Computed values

Within rev-vdW-DF2, a neutral Te interstitial (Te_i) in rhombohedral GeSb2Te4 [No. 160] (relative to the pure elements, supercell of 28 atoms) is found to have a formation energy of 2.3 eV. The (111) surface of diamond-cubic Ge [Fd-3m] (13.3 Å film, hydrogen-capped) was studied in HSE03, where its calculated band gap equals 0.7 eV. Within GGA-PBEsol, orthorhombic HfZrO4 [No. 50] is found to have a lattice constant a of 5.047 Å, a lattice constant b of 5.158 Å, a lattice constant c of 5.043 Å, a density of 8.442 g/cm³, a mean distance to the nearest neighbour of 2.048 Å and a mean distance from Hf to its 4 nearest neighbours of 2.041 Å. hexagonal Ga3Nb3N8 [No. 174] was studied in DFT-LDA, where its hole mass (harmonic mean over directions) equals 1.135 m_e. Within PET-OMat-S (machine-learned potential), the CaBe2Ge2-type LaIr2Si2 (100) surface (8.4 Å thick layer) is found to have a surface energy of 1.4 J/m². the rhombohedral ZrTiN2 (11-20) surface [No. 166] (6.2 Å thick layer) was studied in GGA-PBEsol, where its mean distance to the nearest neighbour equals 2.038 Å, its distance between the film's outermost nuclei equals 4.553 Å and its shortest distance between two atoms equals 1.952 Å. Within r²SCAN, MnFePdSi [F-43m] is found to have a calculated band gap of 0.0 eV. Within GGA-PBE, the orthorhombic FeCo (010) surface [No. 65] (4.0 Å thick layer) is found to have a magnetic moment of 2.3 μB per atom. the fluorite-type CoSi2 (111) surface [No. 225] (9.3 Å thick layer) was studied in GGA-PBE, where its work function equals 5.2 eV. In the lab, CoSi2 (Fm-3m) shows a work function of 4.4 eV (approximate mid-value of reported values). A free-standing 2D crystal of monoclinic SnPtS4 [No. 12] (2 layers thick) was studied in HSE06@PBE, where its calculated band gap equals 2.1 eV. Within PET-OMAD-S (machine-learned potential), monoclinic Al4P2AsSb [No. 8] is found to have a formation energy of -0.4 eV per atom. monoclinic Mg3ZnO4 [No. 12] was studied in GGA-PBE, where its calculated widest gap near the Fermi level equals 3.047 eV and its calculated gap between filled and empty levels equals 3.047 eV.